Computed values

compound & symmetry & system & measured & theory & remark & result \\
\hline
HfWB2 & No. 38 & wavelength: 633, thickness: 10 & - & PBEsol, from the optical spectrum & - & plasma frequency of the conduction electrons 3.47 eV \\
LaCrF6 & No. 148 & - & - & r2SCAN+U & - & bulk modulus of elasticity 91 GPa; elastic shear modulus 46 GPa; elastic modulus (E) 117 GPa \\
AgNbO3 & No. 12 & - & - & DFT-r2SCAN & without LO-TO splitting & highest phonon wavenumber at q = 0 (without LO–TO splitting) 848 cm-1 \\
Ni3CdInS2 & No. 166 & - & - & DFT-PBEsol & - & resistivity of a square wire of width 8 nm at 300 K 39.4 micro-ohm cm \\
zinc-blende BeS & No. 216 & - & band gap = 5.5 eV & DFT-HSE06 & - & calculated E_g 4.09 eV \\
YHf2TaO8 & No. 13 & - & - & DFT-r2SCAN & - & crystallographic density D_x 8.93 g/cc; decomposition energy (negative if stable) 64 meV/atom; energy of cohesion 7.58 eV per atom \\
NaVO3 & No. 148 & - & NaVO3 (β, metamunirite, Pnma): density = 2.877 g/cm³ (synthetic, specific gravity) & DFT-r2SCAN & - & crystallographic density D_x 3.58 g/cc; decomposition energy (negative if stable) 48 meV/atom; energy of cohesion 5.31 eV per atom \\
Rb4BeP2 & No. 166 & - & - & r2SCAN+rVV10, fully quasi-harmonic & - & fully quasi-harmonic mean linear thermal expansivity at T = 300 K computed with r2SCAN 27.4 ppm/K \\